Simulation summary

vdW-DF2 run on PdNb2S3Se3 (space group Cm), +1.6% uniaxial strain along [010], other dimensions held finished: density of states within about 0.2 eV of the Fermi level = 0.180 states/eV per atom, energy relative to the unstrained cell = 2.495 meV/atom, uniaxial stress, positive in tension = 1.981 GPa
DFT-PBE run on TiNbCSi (space group R3m), at a pressure of 10 GPa finished: density of states within about 0.2 eV of the Fermi level = 0.581 states/eV per atom, mean Fermi velocity = 4.241 10⁵ m/s
DFT-PBEsol run on Li₃Al₂Bi₂ (space group C2/m), (100) biaxial strain, ε = -0.8% finished: density of states within about 0.2 eV of the Fermi level = 0.223 states/eV per atom, mean in-plane stress, positive in tension = -0.419 GPa
DFT-r2SCAN run on CrAu₇ (space group Fm3̄m) finished: density of states within about 0.2 eV of the Fermi level = 0.273 states/eV per atom, spin polarisation near the Fermi level = -24.30 %, largest spin moment on one atom = 3.883 μB
DFT-PBEsol run on Li₂VSe₂ (space group P4̄m2) finished: density of states within about 0.2 eV of the Fermi level = 0.456 states/eV per atom, spin polarisation near the Fermi level = 94.52 %, largest spin moment on one atom = 2.483 μB
WC run on FePdNi₂ (space group R3m) finished: density of states within about 0.2 eV of the Fermi level = 1.194 states/eV per atom, mean Fermi velocity = 2.680 10⁵ m/s, spin polarisation near the Fermi level = -66.88 %, largest spin moment on one atom = 2.715 μB
r²SCAN+SOC run on NbN (space group Fm3̄m) finished: density of states within about 0.2 eV of the Fermi level = 0.476 states/eV per atom
LAK run on AlNb₂AsS₄ (space group P3̄m1) (remark: doubtful) finished: density of states within about 0.2 eV of the Fermi level = 0.153 states/eV per atom